Calculated properties

crystal	space group	system	method	remark	result
bare TiSi$_2$(001) in the C54 phase	-	reaction MoO2Cl2 → MoOCl2* + O* at a full inhibitor layer of aniline (bound by aniline → C6H6N* + H*; 4.5 per nm²), surface cell area 1.57 nm², p = 10 Pa	transition-state theory on r2SCAN+rVV10	not checked against measurements; from a constrained structure, not a true saddle; the product can fall back, so it assumes a further step that takes 1 s; the slab has a lower form; the top may be a constrained point on the way into the layer; with estimated vibrations	log₁₀ of the net reaction rate per surface site (s⁻¹) at 250 °C, side reactions ignored -9.1; log₁₀ of the net reaction rate per surface site (s⁻¹) at 400 °C, side reactions ignored -7.2; log₁₀ of the net reaction rate per surface site (s⁻¹) at 550 °C, side reactions ignored -7.6
OH on Ir(111)	-	surface cell area 1.03 nm²	rev-vdW-DF2	a forced packing, past saturation	surface work function at 16.5 adsorbates/nm² 5.92 eV; Bader net charge per adsorbed species (mean) at 16.5/nm² -0.34 e
amorphous 4:2:3 indium-gallium-zinc oxide	-	hydroxyl's O at interstitial H (charge +1)	r2SCAN ΔSCF	a learned potential made the glass; without the cell's charged background, about 0.2 eV higher per unit of positive charge; some sites aren't minima in HSE06; some sites include a lasting rearrangement of the glass	mean shift in O 1s core-electron binding energy (ΔCEBE) across 23 sites, measured from the oxygen average in the defect-free film 1.37 eV; shift in O 1s core-electron binding energy (ΔCEBE) from the O average of the film without defects, minimum of 23 sites 0.64 eV; maximum ΔE$_B$(O 1s) over 23 sites, referenced to the mean for O in the defect-free film 1.94 eV; O 1s core-level shift (CLS) from the mean O 1s binding energy of the defect-free film, averaged over the 6 sites with 2 In and 1 Zn nearest neighbours 1.32 eV; ΔE$_B$(O 1s) relative to the O average in the defect-free film (mean of the 3 sites coordinated to 3 In) 1.50 eV; O 1s core-level shift (CLS) from the mean O 1s binding energy of the defect-free film, averaged over the 6 sites with 1 In and 2 Zn nearest neighbours 1.58 eV
gas-phase reaction SeMe(SMe) → SeMe + SMe	-	-	ωB97M-V//PBE0-D3(BJ)	not checked against measurements	BDE at 298 K 227.8 kJ mol⁻¹; free energy change ΔG for the reaction at 298 K, 1 bar 184 kJ mol⁻¹; free energy change ΔG for the reaction at 500 K, 1 bar 154 kJ mol⁻¹; free energy change ΔG for the reaction at 700 K, 1 bar 123 kJ mol⁻¹
non-crystalline Ta$_2$O$_5$ with 4.7 surface OH groups per square nanometer	-	reaction OH* + AcOH → OAc* + H2O (AcOH = acetic acid), surface cell area 1.27 nm², p = 10 Pa	transition-state theory on ωB97M-V//r2SCAN+rVV10	r2SCAN+rVV10 missed its lab check on sticking probabilities; an approximate top, which may be no true saddle; an upper limit; one patch of a glass that a learned potential made; the slab has a lower form; with estimated vibrations	log₁₀ of the net reaction rate per surface site (s⁻¹) at 150 °C, side reactions ignored 3.3; log₁₀ of the net reaction rate per surface site (s⁻¹) at 250 °C, side reactions ignored 4.5; log₁₀ of the net reaction rate per surface site (s⁻¹) at 350 °C, side reactions ignored 4.4; log₁₀ of the net reaction rate per surface site (s⁻¹) at 450 °C, side reactions ignored 4.4
Ge•(Si₂Ge) dangling bond near the relaxed Si$_{0.5}$Ge$_{0.5}$(001)/SiO$_2$ boundary	-	within Si$_{0.5}$Ge$_{0.5}$, 0.5 Å from interface no. 2	HSE	one site in one model; shallow levels aren't counted	equilibrium charge state with E$_F$ = E$_{VBM}$ of Si$_{0.5}$Ge$_{0.5}$ 0.00 e; most stable defect charge when the Fermi energy is at the bottom of the Si$_{0.5}$Ge$_{0.5}$ conduction band -1 e
CH₃C(C)N(ads) → CH₃CC(ads) + N(ads) on the Mo(321) surface	-	-	r2SCAN+rVV10//rev-vdW-DF2	not checked against measurements	reaction energy E$_{rxn}$, non-interacting separate adsorbates -0.95 eV
(0001) surface of β-Si$_3$N$_4$ covered with NH$_2$ (6.0 nm⁻²) and NH (6.0 nm⁻²)	-	reaction N-H* + SiH3(NMe2) → N-SiH3* + HNMe2 (first ligand exchange), 1.50 nm² supercell	r2SCAN+rVV10	-	slab HOMO energy vs. vacuum before reaction -4.24 eV; vacuum-aligned lowest empty level of the slab before the surface reaction -0.54 eV; change in the supercell dipole moment along the outward surface normal from the pre-reaction surface to the TS -0.27 e Å
decomposition of surface-bound Al(CH$_3$)F to surface-bound Al(CH$_3$) and fluorine adatom on Rh(111)	-	-	rev-vdW-DF2	-	d(Al–F) at the transition state for the bond being cleaved 3.70 Å; imaginary frequency of the transition state (magnitude, rigid slab) 77 cm-1; Bader charge on the adsorbate in the transition state (net) 0.67 e; ZPE correction to the forward barrier -0.03 eV
adsorbed AlCl₂I on Al-terminated θ-CuAl₂(001)	-	-	rev-vdW-DF2	-	ΔE$_{ZPE}$,ads 0.01 eV; Bader charge on the adsorbate (net) -1.21 e; adsorption-induced work function change at a coverage of one adsorbate per 1.46 nm² 0.66 eV; largest harmonic frequency of the adsorbed species 500 cm-1
Si–O bond cleavage by HF in the low-k organosilicate cluster model Si(CH$_3$)(OH)$_2$-OSiH$_3$ in aqueous solution	-	microsolvated by 3 extra waters, 1 mol/L etchant, associative route	LC-ωPBE-D3(BJ)/SMD//B3LYP-D4	this method missed its lab check	largest free energy barrier at 25 °C measured from the reactants or any preceding minimum 76.1 kJ mol⁻¹; log10 of the Eyring rate constant per bond (s⁻¹) at 25 °C and 1 M etchant -0.5
MoSi$_2$ (molybdenum disilicide)	I4/mmm	(100) face, axes: 3.2 × 3.2 × 7.9 Å	RPBE//rev-vdW-DF2	not checked against measurements	surface energy σ 2.5 J/m^2
dmpd adsorbed on Ru(10-15)	-	dmpd: 2,4-dimethylpentadienyl	RPBE//rev-vdW-DF2	the same calculation in rev-vdW-DF2 missed its lab check	formation energy relative to CH$_4$(g) and H$_2$(g) 5.78 eV
the reaction COH* → OH* + C* on Si-terminated IrSi(011) (axes b < a < c)	-	-	optB88-vdW//rev-vdW-DF2	the same calculation in rev-vdW-DF2 missed its lab check	activation energy from the adsorbed reactant 0.94 eV
tetragonal rutile tin dioxide	-	interstitial Co atom (Co$_{i}$), at the global minimum of its migration energy profile	GGA-PBEsol	the supercell may bias an open shell's anisotropy; not checked against measurements	algebraically smallest eigenvalue of P$_{ij}$, the elastic dipole tensor, in the +2 charge state with E$_F$ at the valence-band edge (positive if the crystal expands) 6.2 eV; intermediate principal component of the defect elastic dipole in charge state +2, Fermi energy at the valence-band maximum, positive for a defect that expands the host 7.7 eV; largest principal elastic dipole component, q = +2, Fermi level referenced to and set at the VBM (positive sign for lattice dilation) 14.1 eV
bare Cu(111)	-	reaction [C2H2N3]* + HfCl4 → Cl* + [C2H2N3]HfCl3* at a full inhibitor layer of 1,2,4-triazole (bound by triazole → C2H2N3* + ½ H2; 5.4 per nm²), 1.48 nm² cell	optB88-vdW//r2SCAN+rVV10	not checked against measurements	energy of the adsorbed products relative to the separated reactants -1.05 eV